Calculated properties

Formula, Space group, Method, Volume per atom [Å3/atom]
Nb₃C₂, "P4/mbm, tetragonal", HSE06, 11.9